{"compound": "luzonite Ga3AlAs4", "space_group": "P-43m", "method": "r2SCAN meta-GGA", "E_g (r2SCAN, no SOC) [eV]": 1.30, "measured": "Ga0.75Al0.25As (alloy, F-43m): band gap = 1.81 eV (film, 300 K, direct, reflectivity)"}
{"compound": "Rb3LaSc2Se6", "space_group": "C2/m", "method": "r2SCAN meta-GGA", "E_g (r2SCAN, no SOC) [eV]": 2.05}
{"compound": "K3BS3O12", "space_group": "Ibca", "method": "r2SCAN meta-GGA", "E_g (r2SCAN, no SOC) [eV]": 6.15}
{"compound": "HgCdGe2O6", "space_group": "C2/c", "method": "r2SCAN meta-GGA", "E_g (r2SCAN, no SOC) [eV]": 2.06}
{"compound": "Tl2Ag2TiSe4", "space_group": "C222", "method": "r2SCAN meta-GGA", "E_g (r2SCAN, no SOC) [eV]": 1.47}
{"compound": "Cd2ZnTeO6", "space_group": "R3", "method": "r2SCAN meta-GGA", "E_g (r2SCAN, no SOC) [eV]": 1.58}
{"compound": "BaZrMoN4", "space_group": "P21/m", "method": "r2SCAN meta-GGA", "E_g (r2SCAN, no SOC) [eV]": 1.99}
{"compound": "C18H4F10N2O", "space_group": "P1", "method": "r2SCAN meta-GGA", "E_g (r2SCAN, no SOC) [eV]": 1.84}
{"compound": "CsAuSiH6", "space_group": "P1", "method": "r2SCAN meta-GGA", "E_g (r2SCAN, no SOC) [eV]": 4.28}
{"compound": "NaZnSiO3(OH)", "space_group": "P212121", "method": "r2SCAN meta-GGA", "E_g (r2SCAN, no SOC) [eV]": 4.10}
{"compound": "SnS2", "space_group": "Fd-3m", "method": "r2SCAN meta-GGA", "E_g (r2SCAN, no SOC) [eV]": 1.54, "measured": "SnS2 (berndtite, P-3m1): band gap = 2.1 eV"}
{"compound": "ScSbS3", "space_group": "P21/m", "method": "r2SCAN meta-GGA", "E_g (r2SCAN, no SOC) [eV]": 0.90}
{"compound": "Y2ScAlO6", "space_group": "P21/c", "method": "r2SCAN meta-GGA", "E_g (r2SCAN, no SOC) [eV]": 5.09}
{"compound": "Ag6MgBr8", "space_group": "Fm-3m", "method": "r2SCAN meta-GGA", "E_g (r2SCAN, no SOC) [eV]": 1.46}
{"compound": "lithium digermanate (Li2Ge2O5)", "space_group": "Ccc2", "method": "r2SCAN meta-GGA", "E_g (r2SCAN, no SOC) [eV]": 4.13}
{"compound": "AgAlSeS", "space_group": "Cc", "method": "r2SCAN meta-GGA", "E_g (r2SCAN, no SOC) [eV]": 2.12}
{"compound": "K3LiSiO4", "space_group": "P21/c", "method": "r2SCAN meta-GGA", "E_g (r2SCAN, no SOC) [eV]": 4.56}
{"compound": "C16H19NO2S", "space_group": "P-1", "method": "r2SCAN meta-GGA", "E_g (r2SCAN, no SOC) [eV]": 3.59}
{"compound": "Zn5SeS4", "space_group": "I-4m2", "method": "r2SCAN meta-GGA", "E_g (r2SCAN, no SOC) [eV]": 2.43}
{"compound": "InSiPo", "space_group": "R-3m", "method": "r2SCAN meta-GGA", "E_g (r2SCAN, no SOC) [eV]": 0.24}
{"compound": "RbLaCr2O8", "space_group": "P4/nnc", "method": "r2SCAN meta-GGA", "E_g (r2SCAN, no SOC) [eV]": 2.74}
{"compound": "BaCeCl6", "space_group": "C2/m", "method": "r2SCAN meta-GGA", "E_g (r2SCAN, no SOC) [eV]": 1.65}
{"compound": "NaLu(SeO4)2", "space_group": "C2/m", "method": "r2SCAN meta-GGA", "E_g (r2SCAN, no SOC) [eV]": 4.35}
{"compound": "CuGeF5", "space_group": "Immm", "method": "r2SCAN meta-GGA", "E_g (r2SCAN, no SOC) [eV]": 0.06}
{"compound": "calcium zirconium trioxide (CaZrO3)", "space_group": "P4mm", "method": "r2SCAN meta-GGA", "E_g (r2SCAN, no SOC) [eV]": 4.04}
{"compound": "InGa3Sb4", "space_group": "P-43m", "method": "r2SCAN meta-GGA", "E_g (r2SCAN, no SOC) [eV]": 0.20, "measured": "Ga0.75In0.25Sb (alloy, F-43m): band gap = 0.5 eV (polycrystal, 300 K, electrical and optical)"}
{"compound": "Rb2(AsF6)Br", "space_group": "C2/m", "method": "r2SCAN meta-GGA", "E_g (r2SCAN, no SOC) [eV]": 3.49}
{"compound": "NaCa2ReN4", "space_group": "Pmn21", "method": "r2SCAN meta-GGA", "E_g (r2SCAN, no SOC) [eV]": 3.12}
{"compound": "KNb3O8", "space_group": "Pmmn", "method": "r2SCAN meta-GGA", "E_g (r2SCAN, no SOC) [eV]": 3.10, "measured": "KNb3O8 (Cmcm): optical gap = 3.06 eV (solid-state synthesis, photocatalyst powder)"}
{"compound": "CsGaGeO4", "space_group": "P63", "method": "r2SCAN meta-GGA", "E_g (r2SCAN, no SOC) [eV]": 4.00}
{"compound": "Rb2SrTa2O7", "space_group": "I4/mmm", "method": "r2SCAN meta-GGA", "E_g (r2SCAN, no SOC) [eV]": 2.61}
{"compound": "C10S2Cl6", "space_group": "Pc", "method": "r2SCAN meta-GGA", "E_g (r2SCAN, no SOC) [eV]": 2.15}